{"compound": "V_O near the a-Al2O3/1L-WSe2 interface", "system": "1.7 Å into the a-Al2O3 from interface 1", "method": "HSE06+D3(BJ)", "remark": "one site in one model; shallow levels aren't counted; a lower structure may be missing", "stable charge with the Fermi level at the VBM of monolayer WSe2 [e]": 2, "stable charge with the Fermi level at the CBM of monolayer WSe2 [e]": 0.00}
{"compound": "amorphous oxide with a metal composition of In:Ga:Zn = 2:1:2", "system": "O atom (bonded to 3 In and 1 Zn; 3.22 Å from the defect) at an O vacancy (charge +2; the missing O was bonded to 2 In, 1 Ga and 1 Zn; nearest metals Ga at 1.6 Å, Zn at 1.9 Å, In at 2.5 Å, In at 2.7 Å and In at 3.3 Å)", "method": "r²SCAN", "remark": "such values missed their lab check; a learned potential made the glass; includes a lasting rearrangement of the glass", "quadrupole coupling C_Q of ¹⁷O [MHz]": -2.24, "field-gradient asymmetry η": 0.42}
{"compound": "MoSi2", "space_group": "I4/mmm", "system": "0.2 at.% excess Mo", "method": "PBEsol + transition-state theory with r2SCAN vibrations", "remark": "the same calculation in r2SCAN missed its lab check on diffusion in compounds; may not be converged with the cell's size; a lower path may exist", "Arrhenius activation energy at 300 °C of the net-transport (not tracer) diffusivity of Si (along c) [eV]": 2.17, "log10 of the net-transport (not tracer) diffusivity of Si in cm²/s at 100 °C (along c)": -31.3, "log10 of the net-transport (not tracer) diffusivity of Si in cm²/s at 300 °C (along c)": -21.1, "log10 of the net-transport (not tracer) diffusivity of Si in cm²/s at 400 °C (along c)": -18.2}
{"compound": "dissociation of adsorbed H2O into adsorbed OH and H on CH2CHCH2-precovered Mo(321) (2.7 CH2CHCH2 per nm²)", "system": "surface cell area 1.11 nm²", "method": "RPBE//rev-vdW-DF2", "reverse activation barrier from the separately adsorbed products [eV]": 1.77, "energy of the transition state less that on the clean surface, both relative to the gas [eV]": 0.28}
{"compound": "reaction CoCp(CO)2* → CoCp(CO)* + CO* on Si-terminated CoSi2(111) precovered with 8.1 Cl per nm²", "system": "surface cell area 1.49 nm²", "method": "harmonic transition-state theory on RPBE//rev-vdW-DF2", "remark": "the surface itself rearranges; may be too fast, as any rise to the separated fragments isn't counted", "log10 of the reaction probability per collision from the gas (300 °C, if the layer doesn't block it)": -20.1}
{"compound": "product-complex minimum on the gas-phase potential energy surface for the protolysis Ir(NH2)F5 + NH3 → Ir(NH2)2F4 + HF", "system": "quartet state", "method": "ωB97X-D3(BJ)", "entropy at 298 K and 1 bar relative to the separated reactants [J/(mol K)]": -132.5, "total Hirshfeld charge on the first reactant's atoms [e]": -0.36, "net spin population on the first reactant's atoms": 2.25}
{"compound": "reconstructed clean m-HfO2(001) surface, subsequently with S substituted for O at 0.9 nm⁻²", "system": "recoil ejection of HfS from the surface, whole-group outward normal kick of HfS (shared ligands counted), surface bonds 5 Hf-O + 2 S-Hf, Hf depth 0.88 Å below the highest atom, 1.06 nm² cell at 0 K", "method": "HSE06 on r2SCAN geometries", "remark": "not checked against measurements", "frozen-atom removal energy (to take neutral HfS far away with every atom frozen) [eV]": 23.25}
{"compound": "protonolysis reaction Mo(CH3O)Cl3(g) + CH3OH(g) → Mo(CH3O)2Cl2(g) + HCl(g)", "method": "r2SCAN-D4//ωB97X-D3(BJ)", "remark": "the same calculation in ωB97M-V missed its lab check on activation energies; the saddle lies below the separated products", "activation enthalpy at 298 K (from separated reactants, triplet path) [kJ/mol]": -26.3}